DFT results

| Formula | Symmetry | System | Theory | Remark | Result |
|---|---|---|---|---|---|
| thiospinel FeNi2S4 | - | - | DFT-PBE | - | calculated bandgap 0.00 eV |
| hafnium oxide | P42/nmc, tetragonal | - | DFT-r2SCAN | doubtful: it includes the strain energy of another functional's geometry | E − E(P21/c) 48.95 meV per atom |
| yttrium scandium nitride YScN2 | C2/m, monoclinic | uniaxial strain ε = +0.8% along [100] | PW91 | - | total energy per atom referenced to zero strain 0.851 meV per atom; uniaxial normal stress (compression negative) 2.574 GPa |
| CdCo2O3 | Cm | - | CHGNet 0.3.0 (machine-learned potential) | without LO-TO splitting | ω_max(Γ) 415 1/cm |